Calculated properties

[r2SCAN] La2IrAu in R-3m, rhombohedral: reflectance at 450 nm = 37 %, reflectance at 550 nm = 45 %, reflectance at 633 nm = 62 %, reflectance at 650 nm = 63 %